When Sr2CdAsSb in Cmc21, no. 36 is calculated with PET-OMat-S (machine-learned potential), the bulk modulus B_0 is 35 GPa.

We ran SevenNet-l3i5 (machine-learned potential) on Y2ScIn2 in Immm (remark: doubtful: it relaxed to a cell whose proportions differ from the given one's by over 8%) and found that its bulk modulus B_0 is 59 GPa.

When BaPt2Cu3 in P6/mmm is calculated with PET-OMat-S (machine-learned potential), the bulk modulus B_0 is 98 GPa.

We ran DFT-PBEsol on magnesium boronitride in P4/mmm, no. 123 and found that its bulk modulus B_0 is 121 GPa.

We ran PET-OMAD-S (machine-learned potential) on NbW in Fd-3m, no. 227 and found that its bulk modulus B_0 is 218 GPa.

We ran DFT-PBEsol on Cs5HBr4 in C2/m and found that its bulk modulus B_0 is 11 GPa.

When ordered InP0.5Sb0.5 in Cm, no. 8 is calculated with PET-OMAD-S (machine-learned potential), the bulk modulus B_0 is 51 GPa.

When In4Bi3Se in I-42m is calculated with DFT-PBEsol, the bulk modulus B_0 is 36 GPa.

We ran rVV10 on Zr2TiTe6 in R-3, no. 148 and found that its bulk modulus B_0 is 31 GPa.

When RbKNaP in F-43m is calculated with DFT (LDA), the bulk modulus B_0 is 25 GPa.

When ZnInGaSnN4 in Pm, no. 6 is calculated with PET-OMat-S (machine-learned potential), the bulk modulus B_0 is 130 GPa.

We ran PET-OMAD-S (machine-learned potential) on YAu5 in P4/mmm, no. 123 and found that its bulk modulus B_0 is 129 GPa.